r2SCAN gives a dilute P solute in TiTaC2 (R-3m) a solution energy of P on the C site of 0.84 eV, a ΔH_sol(P on C site) at saturation of 2.25 eV and a volume change per P atom substituting for C of 9.7 Å^3.
r2SCAN gives a dilute P impurity in Nb4AlC2 (Cmcm, no. 63) a solution energy of P on the C site of -0.67 eV, a ΔH_sol(P on C site) at saturation of 1.54 eV and a volume change per P atom substituting for C of 10.7 Å^3.
r2SCAN predicts that a dilute P solute in Hf3ZrC2 (R-3m) has a solution energy of P on the C site of -2.14 eV, a ΔH_sol(P on C site) at saturation of 1.61 eV and a volume change per P atom substituting for C of 8.8 Å^3.
r2SCAN predicts that a dilute P impurity in TiMoC2 (R-3m, no. 166) has a solution energy of P on the C site of 0.69 eV, a ΔH_sol(P on C site) at saturation of 2.04 eV and a volume change per P atom substituting for C of 11.4 Å^3.